Within HISS, Pd6GeSi2 (space group P-62m) is found to have a D(E) averaged from about 0.2 eV below to about 0.2 eV above EF of 0.147 states/eV per atom.
L12 Rh3Ta (space group Pm-3m) (ε_[110] = -1.2%, uniaxial) was studied in DFT-PBEsol, where its D(E) averaged from about 0.2 eV below to about 0.2 eV above EF equals 0.515 states/eV per atom, its mean carrier speed at the Fermi energy equals 5.412 10⁵ m/s, its ΔE vs. the undeformed cell equals 3.136 meV/atom and its axial stress under uniaxial loading (tensile positive) equals -5.792 GPa.
Within optB86b-vdW, Ga5PSb4 (space group R3m) (on the lattice of In5PSb4) is found to have a D(E) averaged from about 0.2 eV below to about 0.2 eV above EF of 0.092 states/eV per atom.
Within DFT-HSE06, AgPd2W (space group P4/mmm) ((001)-plane biaxial strain: +1.5%, cell clamped out of plane) is found to have a D(E) averaged from about 0.2 eV below to about 0.2 eV above EF of 0.361 states/eV per atom, a mean carrier speed at the Fermi energy of 6.881 10⁵ m/s, a ΔE vs. the undeformed cell of 9.341 meV/atom and an average in-plane stress (tensile positive) of 6.186 GPa.
InAgSe2 (space group R-3m) was studied in r²SCAN+D3(BJ), where its D(E) averaged from about 0.2 eV below to about 0.2 eV above EF equals 0.220 states/eV per atom and its mean carrier speed at the Fermi energy equals 3.600 10⁵ m/s.
α-MoB was studied in DFT-HSE06, where its D(E) averaged from about 0.2 eV below to about 0.2 eV above EF equals 0.276 states/eV per atom.
Heusler TiRu2Sn (space group Fm-3m) was studied in WC, where its D(E) averaged from about 0.2 eV below to about 0.2 eV above EF equals 0.148 states/eV per atom.
Within DFT-r2SCAN, RhAu (space group P-6m2) (using the IrRh cell parameters) is found to have a D(E) averaged from about 0.2 eV below to about 0.2 eV above EF of 1.164 states/eV per atom, a spin polarization near EF of -44.67 %, a highest spin moment of any atom of 0.665 Bohr magnetons, a Drude ħω_p (rms average over x, y and z) of 6.840 eV, an unscreened plasma energy in the basal plane of 6.905 eV and a Drude plasma frequency for light polarized along c of 6.710 eV.
Within DFT-HSE06, AuInSb2 (space group P-4m2) is found to have a D(E) averaged from about 0.2 eV below to about 0.2 eV above EF of 0.395 states/eV per atom, a c11 of 91.98 GPa, a c12 of 33.42 GPa, a c13 of 43.10 GPa, a c33 of 51.93 GPa and a c44 of -2.59 GPa.
InPd2Zr (space group P63/mmc) was studied in DFT-r2SCAN, where its D(E) averaged from about 0.2 eV below to about 0.2 eV above EF equals 0.591 states/eV per atom.
AlNi2Mo (space group P4/mmm) (strained +3% in shear between [110] and [001]) was studied in WC, where its D(E) averaged from about 0.2 eV below to about 0.2 eV above EF equals 0.779 states/eV per atom and its mean carrier speed at the Fermi energy equals 3.794 10⁵ m/s.
Within optB88-vdW, RuNb3CN3 (space group Pm) is found to have a D(E) averaged from about 0.2 eV below to about 0.2 eV above EF of 0.408 states/eV per atom.
Within GW (G0W0 from PBEsol), body-centered cubic Pt is found to have a D(E) averaged from about 0.2 eV below to about 0.2 eV above EF of 0.914 states/eV per atom and a mean carrier speed at the Fermi energy of 7.173 10⁵ m/s.
Within optB86b-vdW, In2GaTe3 (space group P-3m1) (-2% biaxial strain in the (0001) plane) is found to have a D(E) averaged from about 0.2 eV below to about 0.2 eV above EF of 0.392 states/eV per atom.
Cu2Ti (space group Fd-3m) was studied in DFT-r2SCAN, where its D(E) averaged from about 0.2 eV below to about 0.2 eV above EF equals 0.702 states/eV per atom, its spin polarization near EF equals 9.41 %, its Drude ħω_p (rms average over x, y and z) equals 4.073 eV, its ⟨ρλ⟩ (orientational average) equals 11.30 10⁻¹⁶ Ω m² and its energy relative to the P6/mmm phase equals 26.01 meV/atom.
Al3PtNb2 (space group Cmmm) was studied in DFT-r2SCAN, where its D(E) averaged from about 0.2 eV below to about 0.2 eV above EF equals 0.322 states/eV per atom.
Within r²SCAN+SOC, YHfN2 (space group R-3m) is found to have a D(E) averaged from about 0.2 eV below to about 0.2 eV above EF of 0.214 states/eV per atom and a mean carrier speed at the Fermi energy of 9.082 10⁵ m/s.
Within TPSS, Ta2C (space group R-3m) is found to have a D(E) averaged from about 0.2 eV below to about 0.2 eV above EF of 0.624 states/eV per atom and a mean carrier speed at the Fermi energy of 3.745 10⁵ m/s.
NiTiSi2 (space group Pmn21) was studied in MS-PBEl, where its D(E) averaged from about 0.2 eV below to about 0.2 eV above EF equals 0.338 states/eV per atom.
Ta2MoVC4 (space group Pmm2) was studied in WC, where its D(E) averaged from about 0.2 eV below to about 0.2 eV above EF equals 0.773 states/eV per atom.
AgCu2 (space group Cmcm) was studied in DFT-PBEsol, where its D(E) averaged from about 0.2 eV below to about 0.2 eV above EF equals 0.322 states/eV per atom, its Drude ħω_p (rms average over x, y and z) equals 8.355 eV and its ⟨ρλ⟩ (orientational average) equals 7.611 10⁻¹⁶ Ω m².
Y2N (space group R-3m) was studied in DFT-HSE06, where its D(E) averaged from about 0.2 eV below to about 0.2 eV above EF equals 0.542 states/eV per atom and its mean carrier speed at the Fermi energy equals 4.163 10⁵ m/s.
Within DFT-HSE06, RuTa2 (space group P4/mmm) is found to have a D(E) averaged from about 0.2 eV below to about 0.2 eV above EF of 0.445 states/eV per atom.
ZrHfN (space group Pmn21) was studied in rev-vdW-DF2, where its D(E) averaged from about 0.2 eV below to about 0.2 eV above EF equals 0.487 states/eV per atom.